Calculated properties

crystal	space group	system	functional	remark	result
SrLaMnAlO6	P4/nmm	-	r²SCAN+rVV10	-	shear elastic modulus 135 GPa; modulus of elasticity 331 GPa
MgGeO3	#12	ion: H, by: interstitial, directions: 1	a search for hops corrected in HSE06 (with a learned potential, which alone relaxed some or all structures)	-	HSE06 diffusion barrier for interstitial hydrogen along the most favourable path 0.18 eV
Mg5Pd2Pt4Tl	#123	-	DFT (PBEsol)	-	formation energy per atom -0.68 eV atom⁻¹
Pr3Cu4Sn4(001) surface	#71	-	r2SCAN meta-GGA	-	surface formation energy 1.20 J/m^2
BaCu2O4	#88	-	r2SCAN meta-GGA	-	atomic volume 13.3 Å3/atom
Pb2SnO4	#55	-	HSE06+D3	-	formation energy per atom -1.39 eV atom⁻¹
CuPtO2	Pmmm	(101) surface	RPBE	-	CO adsorption energy (RPBE) -0.58 eV
CoNi3Si8	#139	H interstitial defect	r2SCAN meta-GGA	in a cell of 12 atoms	binding energy of an extra hydrogen atom to the host lattice -1.57 eV; volume occupied by a single inserted H atom 4.2 Å^3
Sc15As8	#115	-	r2SCAN meta-GGA	-	shear elastic modulus 63 GPa; modulus of elasticity 153 GPa
Cu2Cd5InS8	#3	-	r2SCAN meta-GGA	-	shear elastic modulus 17 GPa; modulus of elasticity 47 GPa
Ca3MnN3	#176	He interstitial defect	r2SCAN meta-GGA	-	binding energy of an extra helium atom to the host lattice -0.36 eV; volume occupied by a single inserted He atom 1.5 Å^3; total magnetic moment of the cell with one extra He atom relative to the pristine cell 0.00 Bohr magnetons
LaMnTi2O6	P42/nmc	(110) surface	r2SCAN meta-GGA	-	surface formation energy 1.33 J/m^2
Ti2TaO2N(010) surface	#38	-	DFT (PBEsol)	-	surface formation energy 2.11 J/m^2
Hf2Zr2TiC3N2	P-6m2	-	r2SCAN meta-GGA	-	formation energy per atom -1.34 eV atom⁻¹
LaAg3O4	#223	-	r2SCAN meta-GGA	-	bulk elastic modulus 138 GPa
IrPt6Ge	Fm-3m	-	r2SCAN meta-GGA	-	net spin moment 0.00 μ_B/atom
TaBe	#227	-	r2SCAN meta-GGA	-	computed energy gap 0.00 eV
AlNbMoO6	Cmmm	(100) surface	r²SCAN+rVV10	-	VBM depth below vacuum 5.19 eV
Sc4In2O9	#165	-	r2SCAN meta-GGA	-	net spin moment 0.00 μ_B/atom
BaRh4Si3	#123	-	r2SCAN meta-GGA	-	formation energy per atom -0.87 eV atom⁻¹
In3W2Se7	#174	-	vdW-DF3-opt2	-	ρ 6.86 g/cc; ΔE vs. competing phases 32 meV/atom
CuAlBr4	#62	-	r²SCAN+rVV10	-	ρ 4.06 g/cc; ΔE vs. competing phases 14 meV/atom; cohesive energy Ec 3.25 eV atom⁻¹
Cr2CoB2	#127	-	r2SCAN meta-GGA	-	atomic volume 8.9 Å3/atom
LiRh2O4(012) surface	#31	-	r2SCAN meta-GGA	-	surface formation energy 1.34 J/m^2
KBiTe2(100) surface	#227	-	r2SCAN meta-GGA	-	VBM depth below vacuum 4.83 eV
RbBiO2	#15	-	r2SCAN meta-GGA	-	net spin moment 0.00 μ_B/atom
NaYTe2	R-3m	(0001) surface	r²SCAN+rVV10	-	VBM depth below vacuum 3.21 eV
CsSc2Hf2N5	#166	-	r2SCAN meta-GGA	-	net spin moment 0.00 μ_B/atom
Si5As6O25	#2	neutral O monovacancy	r2SCAN meta-GGA	-	change in total cell magnetization due to one vacancy 0.00 Bohr magnetons
ThZr2O6	C2/m	-	r2SCAN meta-GGA	-	shear elastic modulus 58 GPa; modulus of elasticity 154 GPa
RbInO2	#15	-	r²SCAN, with faces that a learned potential relaxed and DFT didn't	-	E_f (5 nm NP, from slabs relaxed by MLIP, not DFT) -1.469 eV atom⁻¹
Y2BiO2	Cmce	-	r2SCAN meta-GGA	-	formation energy per atom -2.94 eV atom⁻¹